DFT results

We ran HSE06 on tetragonal GaHg₂CuTe₄ in I4̄2m and found that its calculated energy gap is 0.6 eV.
When rhombohedral MgS (magnesium monosulfide) in R3m is calculated with r2SCAN, the calculated energy gap is 4.1 eV.
We ran HSE06 on tetragonal Cu₂YDyO₂Se₂ in P4mm (remark: 4f levels left out) and found that its calculated energy gap is 2.4 eV.
When monoclinic MnZn₃F₈ in Cm is calculated with HSE06, the calculated energy gap is 4.4 eV.